DFT results

1. anatase TiO2 co-doped with 1 In and 1 Sb on Ti sites per 16 formula units, lowest arrangement found, stress-free, space group P1, the ideal anatase cell's axes a ≤ b: PBEsol (remark: the same calculation in PBEsol on the r2SCAN+rVV10 structure missed its lab check) high-frequency dielectric constant along a 6.37, b-axis optical permittivity 6.27, electronic (ion-clamped) permittivity along c 5.90
2. perovskite-type CaTiO3/CaZrO3 superlattice with (111) interfaces, 1 and 1 cation planes in turn, stress-free, space group P21/c, pseudocubic axes a ≤ b ≤ c: LDA (remark: the same calculation in PBEsol on the r2SCAN+rVV10 structure missed its lab check) high-frequency dielectric constant along a 5.34, b-axis optical permittivity 5.41, electronic (ion-clamped) permittivity along c 5.41
3. perovskite SrHfO3 with 1 In and 1 Ta both substituting for Hf per 8 formula units, lowest arrangement found, stress-free, space group P-1, pseudocubic axes a ≤ b ≤ c: PBEsol (remark: the same calculation in PBEsol on the r2SCAN+rVV10 structure missed its lab check) high-frequency dielectric constant along a 4.46, b-axis optical permittivity 4.49, electronic (ion-clamped) permittivity along c 4.47
4. anatase cell of 16 TiO2 units in which phosphorus replaces 1 of the titanium atoms and nitrogen replaces 1 of the oxygen atoms, lowest arrangement found, stress-free, space group P1, the ideal anatase cell's axes a ≤ b: PBEsol on r2SCAN+rVV10 geometries (remark: this method missed its lab check) high-frequency dielectric constant along a 6.71, b-axis optical permittivity 6.32, electronic (ion-clamped) permittivity along c 6.06
5. TiO2:In,P (rutile, 1 In_Ti + 1 P_Ti in 16 f.u.), lowest arrangement found, stress-free, space group Cm, the ideal rutile cell's axes a ≤ b: LDA (remark: the same calculation in PBEsol on the r2SCAN+rVV10 structure missed its lab check) high-frequency dielectric constant along a 6.79, b-axis optical permittivity 6.79, electronic (ion-clamped) permittivity along c 8.12
6. perovskite-phase BaTiO3 with Sr occupying 1 of the Ba sites and Zr occupying 1 of the Ti sites in 8 formula units, one quasi-random cell, stress-free, space group R3m, pseudocubic axes a ≤ b ≤ c: LDA (remark: the same calculation in PBEsol on the r2SCAN+rVV10 structure missed its lab check) high-frequency dielectric constant along a 5.91, b-axis optical permittivity 5.91, electronic (ion-clamped) permittivity along c 5.91
7. perovskite BaZrO3 with 1 Sc for Zr and 1 Nb for Zr in 8 formula units, lowest arrangement found, stress-free, space group C2/m, pseudocubic axes a ≤ b ≤ c: PBEsol on r2SCAN+rVV10 geometries (remark: this method missed its lab check; its symmetry isn't settled) high-frequency dielectric constant along a 5.03, b-axis optical permittivity 5.03, electronic (ion-clamped) permittivity along c 5.01
8. zinc-doped TiO2 in the rutile phase (1 Zn replacing Ti, 1 Zn interstitial, 8-f.u. cell), lowest arrangement found, stress-free, space group Cm, the ideal rutile cell's axes a ≤ b: LDA (remark: the same calculation in PBEsol on the r2SCAN+rVV10 structure missed its lab check; functionals give different forms of the rutile cell; the relaxation didn't fully converge) high-frequency dielectric constant along a 6.81, b-axis optical permittivity 6.85, electronic (ion-clamped) permittivity along c 7.74
9. perovskite-type BaTiO3/BaSnO3 superlattice with (001) interfaces, 1 and 1 cation planes in turn, stress-free, space group Amm2, pseudocubic axes a ≤ b: PBEsol on r2SCAN+rVV10 geometries (remark: this method missed its lab check) high-frequency dielectric constant along a 5.08, b-axis optical permittivity 5.08, electronic (ion-clamped) permittivity along c 5.23
10. perovskite BaTiO3:Pb (6 Pb_Ba per 8 f.u.), one quasi-random cell, stress-free, space group P4mm, pseudocubic axes a ≤ b ≤ c: PBEsol on r2SCAN+rVV10 geometries (remark: this method missed its lab check) high-frequency dielectric constant along a 7.05, b-axis optical permittivity 7.05, electronic (ion-clamped) permittivity along c 6.42
11. Ba-substituted rocksalt SrO (4 Ba_Sr per 16-f.u. cell), one quasi-random cell, stress-free, space group P1, pseudocubic axes a ≤ b ≤ c: LDA (remark: the same calculation in PBEsol on the r2SCAN+rVV10 structure missed its lab check) high-frequency dielectric constant along a 4.00, b-axis optical permittivity 4.00, electronic (ion-clamped) permittivity along c 4.01
12. (K, Ta) co-doped Ruddlesden-Popper Sr5Ti4O13 (2 K on Sr sites and 2 Ta on Ti sites per 2 formula units), lowest arrangement found, stress-free, space group C2, the ideal Ruddlesden-Popper cell's axes a ≤ b: PBEsol (remark: the same calculation in PBEsol on the r2SCAN+rVV10 structure missed its lab check) high-frequency dielectric constant along a 5.44, b-axis optical permittivity 5.44, electronic (ion-clamped) permittivity along c 5.00